Simulation summary

At the HSE06 level, WMoGa₂O₈F₂ [P-4m2, #115] (remark: doubtful: the cell and its end members may not have kept one structure) shows an alloy formation enthalpy from the P4/nmm parent compounds GaMoO₄F and GaWO₄F of 0.070 meV/atom.